We ran r2SCAN on NiMoN2 (P63/mmc) and found that its V/N is 9.4 Å3/atom. We ran r2SCAN on Zr₂Nb₅In (No. 123) and found that its magnetization M is 0.00 μB/atom. We ran r²SCAN+U on brannerite-type ZnV₂O₆ and found that its ΔEf is -2.20 eV atom⁻¹. We ran r2SCAN on Be₂BPN₄ (No. 82) (temperature: 300) and found that its phonon thermal conductivity κph in the direction where it is highest, from the Boltzmann equation with r2SCAN at 300 K is 279.01 W/m-K, its isotope-pure κph at T = 300 K, averaged over directions (BTE, r2SCAN) is 269.93 W/m-K, its relative weight of four-phonon processes in the scattering of heat-conducting phonons at 300 K (r2SCAN Boltzmann transport) is 1.6 %, its Λ50 at 300 K (phonon BTE, r2SCAN) is 229.3 nm, its lattice thermal conductivity along the a axis at 300 K from the Boltzmann transport equation with r2SCAN is 248.83 W/m-K and its κph(300 K) parallel to b from the Peierls–Boltzmann equation at the r²SCAN level is 248.83 W/m-K. When the Mg₃W₂Mo₃N₁₀(0001) surface (No. 194) is calculated with r2SCAN (remark: may be polar), the surface energy γ is 2.26 J/m². When TiV₄Al₂C₃ (No. 166) is calculated with r2SCAN, the density ρ is 4.92 g cm⁻³, the decomposition energy (negative if stable) is 3 meV atom⁻¹, the atomization energy per atom is 6.01 eV atom⁻¹ and the electronic DOS g(EF) is 0.44 per eV per atom. We ran r²SCAN+rVV10 on Sr₃YBi₃ (No. 198) and found that its magnetization M is 0.00 μB/atom. We ran phonons alone in PBEsol, at 300 K on ZrSiSe (P4/nmm) and found that its electronic mean free path ℓ at T = 300 K is 24.1 nm. We ran r2SCAN on Os₂IrB₆ (No. 59) and found that its magnetization M is 0.00 μB/atom. When AgNb3Ru3Te8 (R3) is calculated with PBEsol, the ΔEf is -0.25 eV atom⁻¹. We ran r2SCAN on the LiCdTiNbO₆(001) surface (No. 7) and found that its surface energy γ is 1.13 J/m². When CaPrCo₄P₄ (No. 123) is calculated with r2SCAN, the density ρ is 6.11 g cm⁻³, the decomposition energy (negative if stable) is 2 meV atom⁻¹ and the electronic DOS g(EF) is 0.43 per eV per atom. When Cd4SbP3 (Pc) is calculated with r2SCAN, the magnetization M is 0.00 μB/atom. We ran r2SCAN on the (101) surface of WMoB4 (Pmmn) and found that its surface energy γ is 3.07 J/m². When ErCo₂B₂ (No. 139) is calculated with r2SCAN, the bulk modulus B is 157 GPa. When TaCrGe (P-62m) (wavelength: 633, thickness: 10) is calculated with PBEsol, from the optical spectrum, the intraband plasma frequency is 1.84 eV. When Mg₄NiPt (No. 97) is calculated with r2SCAN, the magnetization M is 0.00 μB/atom. We ran strained cells' stresses (r²SCAN+rVV10) on Ba₃Th₃Au₆Sb₈ (No. 146) (temperature: 300, bands: hse06, carriers: holes, doping: 19) and found that its longitudinal elastic constant cl (input to AMSET) is 121 GPa. We ran r2SCAN on CsLiCu₂Se₃ (No. 131) and found that its spectral width of the transparent region above the lowest plasmon frequency is 0.00 eV, its width of the energy window where the principal components of Re ε differ in sign is 0.00 eV, its CIE 1976 a,b chroma is 26, its perceptual lightness L* is 29, its redness (a*) is 18 and its colour coordinate b* is -19. We ran r²SCAN+rVV10 on Te₂Se₄ (No. 2) and found that its magnetization M is 0.00 μB/atom. When Sr₄Bi₃PaO₁₂ (No. 2) is calculated with r2SCAN, the V/N is 15.8 Å3/atom. When the Ca₃Ga₂Si₃O₁₂(110) surface (No. 230) is calculated with r2SCAN, the ionisation energy is 6.00 eV. We ran r2SCAN on TaTcSi (No. 62) and found that its modulus of elasticity in shear is 97 GPa and its modulus of elasticity is 255 GPa. We ran r2SCAN on the LaCu₂O₄(102) surface (No. 65) and found that its surface energy γ is 0.58 J/m². When Rh₂B (No. 60) is calculated with r2SCAN, the density ρ is 10.06 g cm⁻³, the decomposition energy (negative if stable) is 42 meV atom⁻¹, the atomization energy per atom is 5.96 eV atom⁻¹ and the electronic DOS g(EF) is 0.92 per eV per atom. We ran r²SCAN with independent particles and r²SCAN's gap, at 589 nm on rutile TiO₂ (gap: own, wavelength: 589, thickness: 500) and found that its sub-direct-gap refractive index n(589 nm) is 2.92 and its birefringence Δn at 589 nm for a photon energy below the direct gap is 0.247. We ran derived from HSE06, and from the Bethe-Salpeter equation (on r²SCAN's bands, from G0W0's gap), with any spin-orbit correction on BaMg2WN4 (I-42m) and found that its excitation energy of the lowest optically active exciton, including any spin-orbit correction is 3.44 eV. When Cd₂Sn₂AsP₃ (No. 5) is calculated with Boltzmann equation in r²SCAN+rVV10, the fractional contribution of intermode tunnelling to κph at T = 300 K from the phonon Boltzmann equation in r2SCAN is 0.43 %, the ratio of largest to smallest principal lattice thermal conductivity at 300 K from the phonon Boltzmann equation at the r²SCAN level is 1.14, the smallest principal value of the lattice thermal conductivity tensor at 300 K from the Boltzmann transport equation with r²SCAN is 11.18 W/m-K, the average phonon broadening relative to mode frequency at 300 K from the BTE with the r2SCAN functional is 0.87 % and the mean phonon thermal conductivity κph at 300 K calculated using r2SCAN with van der Waals corrections is 11.9 W/m-K. When La2Ag2NiO4 (P4/mmm) is calculated with r2SCAN, the density ρ is 7.34 g cm⁻³, the decomposition energy (negative if stable) is 318 meV atom⁻¹, the atomization energy per atom is 5.28 eV atom⁻¹ and the electronic DOS g(EF) is 0.12 per eV per atom. We ran r²SCANh on Cs₇Li₄TlTa₄O₁₆ (No. 1) (remark: without LO-TO splitting) and found that its highest optical phonon frequency at Γ is 886 1/cm. We ran r²SCAN+rVV10 on NaSiB6 (Cmce) and found that its density ρ is 2.59 g cm⁻³ and its atomization energy per atom is 5.57 eV atom⁻¹. When SrZn2Sb2 (C2/m) is calculated with r²SCAN+rVV10, the ΔEf is -0.52 eV atom⁻¹.